{"compound": "restructured bare β-Si3N4(0001) surface", "system": "one impact of a neutral 25 eV O atom, perpendicular impact, aimed 1.78 Å laterally from a N atom lying 0.8 Å beneath the top and 0.46 Å from a Si atom 1.9 Å beneath the top, 0 K slab", "method": "r2SCAN molecular dynamics", "remark": "one trajectory, not a mean", "kinetic energy of the remaining atoms at the end of the simulation (225 fs) [eV]": 6.16, "increase in potential energy at the end of the 225 fs run [eV]": 5.22, "final energy loss to the surrounding solid through damping after 225 fs [eV]": 13.70}
{"compound": "hydroxylated α-cristobalite SiO2(101) (single silanols, 4.9 OH/nm²)", "system": "band of the Hf-O stretch of OH bonded to Hf (one mode per cell) at the reacting site after the step O-Hf(NEtMe)(OH)2* + H2O → O-Hf(OH)3* + HNEtMe (earlier: Hf(NEtMe)4 binds at O-H and loses NEtMe as HNEtMe, then H2O replaces the grafted group's NEtMe with OH, releasing HNEtMe (twice)), 1.6 nm² supercell", "method": "rev-vdW-DF2", "remark": "the product may have lower forms", "mean bond length ⟨r⟩ of the stretching bonds [Å]": 1.928}